Simulation summary

Within r2SCAN, tetragonal ZrAu (space group P4/nmm, tetragonal) is found to have an average DOS within approximately ±0.2 eV of the Fermi level of 0.509 states/eV per atom and an average electron speed at the Fermi level of 5.158 10⁵ m/s. Within SOGGA, a (001)-oriented surface of tetragonal AgSn4Sb5 (space group I4/mmm, tetragonal) (film 15.0 angstroms in thickness) is found to have an average DOS within approximately ±0.2 eV of the Fermi level of 0.474 states/eV per atom. The (101) surface of TaRu5Si4 (space group P4/mmm) (5.7 Å film) was studied in PBEsol, where its average DOS within approximately ±0.2 eV of the Fermi level equals 0.852 states/eV per atom. The (010) surface of RuIrCo3 (space group Imm2) (3.5 Å film) was studied in BEEF-vdW, where its average DOS within approximately ±0.2 eV of the Fermi level equals 1.543 states/eV per atom, its spin polarization P close to the Fermi level equals -25.39 % and its maximum local spin moment equals 1.631 Bohr magnetons.